First-principles data

| formula | system | functional | remark | ΔBE(Zn 2p) relative to the Zn mean in the defect-free film [eV] |
|---|---|---|---|---|
| amorphous InGaZnO<sub>4</sub> | Zn atom (neighbours O at 1.92, 1.98 and 2.14 Å; H at 1.64 Å; nearest metal Zn at 2.72 Å; 1.64 Å from the defect) at an O vacancy holding one H (charge -1; as H on metal; the missing O was bonded to 2 In, 1 Ga and 1 Zn; nearest metals In at 1.6 Å, In at 2.0 Å, Zn at 2.2 Å, Ga at 3.3 Å and Ga at 3.4 Å) | HSE06 ΔSCF on r²SCAN geometries | not checked against measurements; a learned potential made the glass; metals trap two of the electrons, and in HSE06 such forms are almost never as stable as charge +1; without the cell's charged background, about 0.2 eV higher per unit of positive charge | 0.09 |